Nb + Lu system (two neutral atoms in free space), lowest electronic state found, head-on collision, by centre-of-mass energy by scalar-relativistic PBE0 (remark: not checked against measurements) => distance of closest approach at 1000 eV 0.696 Å, distance of closest approach at 3000 eV 0.515 Å
B + Co system (two neutral atoms in free space), lowest electronic state found, head-on collision, by centre-of-mass energy by scalar-relativistic LDA (remark: not checked against measurements) => distance of closest approach at 1 eV 1.155 Å, distance of closest approach at 3 eV 1.108 Å, distance of closest approach at 10 eV 1.001 Å, distance of closest approach at 30 eV 0.853 Å, distance of closest approach at 100 eV 0.669 Å, distance of closest approach at 300 eV 0.495 Å
N + Hf system (two neutral atoms in free space), lowest electronic state found, head-on collision, by centre-of-mass energy by scalar-relativistic MP2 (remark: not checked against measurements; lacks spin-orbit coupling, which matters here; less sure, as one determinant describes the pair poorly) => distance of closest approach at 100 eV 0.845 Å
Li + Pd system (two neutral atoms in free space), lowest electronic state found, head-on collision, by centre-of-mass energy by scalar-relativistic r2SCAN (remark: not checked against measurements) => distance of closest approach at 1000 eV 0.3231 Å, distance of closest approach at 3000 eV 0.1904 Å
P + Pd system (two neutral atoms in free space), lowest electronic state found, head-on collision, by centre-of-mass energy by scalar-relativistic MP2 (remark: not checked against measurements) => distance of closest approach at 1 eV 1.649 Å, distance of closest approach at 3 eV 1.577 Å, distance of closest approach at 10 eV 1.430 Å, distance of closest approach at 30 eV 1.235 Å, distance of closest approach at 100 eV 0.999 Å, distance of closest approach at 300 eV 0.783 Å
Ru + Rh system (two neutral atoms in free space), lowest electronic state found, head-on collision, by centre-of-mass energy by scalar-relativistic MP2 (remark: not checked against measurements; less sure, as one determinant describes the pair poorly; far from CCSD(T), as second order isn't enough) => distance of closest approach at 1 eV 1.622 Å
Ca + Ti system (two neutral atoms in free space), lowest electronic state found, head-on collision, by centre-of-mass energy by scalar-relativistic LDA (remark: not checked against measurements) => distance of closest approach at 1000 eV 0.4808 Å, distance of closest approach at 3000 eV 0.320 Å
an isolated pair of neutral I and Hf atoms, lowest electronic state found, head-on collision, by centre-of-mass energy by scalar-relativistic MP2 (remark: not checked against measurements; lacks spin-orbit coupling, which matters here) => distance of closest approach at 10 eV 1.791 Å, distance of closest approach at 30 eV 1.565 Å, distance of closest approach at 100 eV 1.264 Å
Si + Tc system (two neutral atoms in free space), lowest electronic state found, head-on collision, by centre-of-mass energy by scalar-relativistic r2SCAN (remark: not checked against measurements; r2SCAN's free Tc atom has a configuration that isn't the lowest in CCSD(T)) => distance of closest approach at 1 eV 1.655 Å, distance of closest approach at 3 eV 1.593 Å, distance of closest approach at 10 eV 1.453 Å, distance of closest approach at 30 eV 1.252 Å, distance of closest approach at 100 eV 1.001 Å
an isolated pair of neutral Ru and I atoms, lowest electronic state found, head-on collision, by centre-of-mass energy by scalar-relativistic PBE0 (remark: not checked against measurements) => distance of closest approach at 1000 eV 0.715 Å, distance of closest approach at 3000 eV 0.515 Å
V + Y system (two neutral atoms in free space), lowest electronic state found, head-on collision, by centre-of-mass energy by scalar-relativistic ωB97M-V (remark: not checked against measurements) => distance of closest approach at 1000 eV 0.574 Å, distance of closest approach at 3000 eV 0.395 Å
an isolated pair of neutral K and Ni atoms, lowest electronic state found, head-on collision, by centre-of-mass energy by scalar-relativistic PBE0 (remark: not checked against measurements) => distance of closest approach at 1000 eV 0.502 Å, distance of closest approach at 3000 eV 0.3347 Å
Na + Ge system (two neutral atoms in free space), lowest electronic state found, head-on collision, by centre-of-mass energy by scalar-relativistic r2SCAN (remark: not checked against measurements) => distance of closest approach at 1 eV 1.910 Å, distance of closest approach at 3 eV 1.740 Å, distance of closest approach at 10 eV 1.441 Å, distance of closest approach at 30 eV 1.146 Å, distance of closest approach at 100 eV 0.880 Å, distance of closest approach at 300 eV 0.665 Å
C + S system (two neutral atoms in free space), lowest electronic state found, head-on collision, by centre-of-mass energy by scalar-relativistic CCSD(T) (remark: not checked against measurements) => distance of closest approach at 1000 eV 0.3023 Å
an isolated pair of neutral K and Cd atoms, lowest electronic state found, head-on collision, by centre-of-mass energy by scalar-relativistic MP2 (remark: not checked against measurements) => distance of closest approach at 1 eV 2.569 Å, distance of closest approach at 3 eV 2.183 Å, distance of closest approach at 10 eV 1.752 Å, distance of closest approach at 30 eV 1.410 Å, distance of closest approach at 100 eV 1.081 Å, distance of closest approach at 300 eV 0.823 Å
Nb + In system (two neutral atoms in free space), lowest electronic state found, head-on collision, by centre-of-mass energy by scalar-relativistic CCSD(T) (remark: not checked against measurements) => distance of closest approach at 1 eV 2.129 Å, distance of closest approach at 3 eV 2.009 Å, distance of closest approach at 30 eV 1.506 Å, distance of closest approach at 100 eV 1.200 Å, distance of closest approach at 300 eV 0.937 Å, distance of closest approach at 1000 eV 0.698 Å